compound & space group & system & theory & result \\
\hline
Ge1 N2 P1 Ti4 & P6̄m2 & in the unit cell of V₄GePN₂ & r²SCAN & electronic density of states near the Fermi level (within about 0.2 eV) 0.392 states/eV per atom \\
Al3 Ni2 & P6₃/mmc & - & rMS-RPBEl & electronic density of states near the Fermi level (within about 0.2 eV) 0.457 states/eV per atom \\
Ni1 Pt1 Sb2 & P3̄m1 & - & HSEsol & electronic density of states near the Fermi level (within about 0.2 eV) 0.346 states/eV per atom; Fermi velocity averaged over the Fermi surface 8.578 10⁵ m/s \\
Hf1 Ru3 Zr2 & P4/mmm & - & HISS & electronic density of states near the Fermi level (within about 0.2 eV) 0.145 states/eV per atom \\